Within r2SCAN+D3(BJ), BiSbSe2Te (P21/m) is found to have an electron effective mass of 0.15 m_e.
Zr3Ir2PdAl3 (P-62m) was studied in LDA, where its density of states within about 0.4 eV of the Fermi level equals 0.431 states/eV per atom.